PET-MAD corrected by r²SCAN+rVV10, by classical dynamics gives Ba3Ag4S5 [P63/mmc, no. 194] an Ea for Ag diffusion (perfect lattice, DFT-corrected MLIP-MD) of 0.33 eV, a logarithm of the silver tracer diffusion coefficient D* (or its upper limit) in the pristine crystal at 600 K of -5.93 log₁₀ of cm²/s and a base-10 logarithm of the silver ion conductivity (or its upper limit) in the pristine crystal at 600 K from molecular dynamics using a DFT-corrected interatomic potential of -1.02 S/cm.